DFT results

MACE-MPA-0 (machine-learned potential) gives trigonal ordered Al0.25In0.75GaO3 [P-3m1] (remark: doubtful: the cell and its end members may not have kept one structure) an excess enthalpy over a mechanical mixture of P63/mmc InGaO3 and P63/mmc AlGaO3 of 24.52 meV per atom.